formula	symmetry	system	functional	remark	highest zone-center phonon [cm⁻¹]
AgCuCl2	P3m1	+1.2% biaxial strain in the (0001) plane	GFN1-xTB (tight binding)	without LO-TO splitting	257
PbGeAs2	R3m	-	PET-OMat-S+D3(BJ) (machine-learned potential)	without LO-TO splitting	281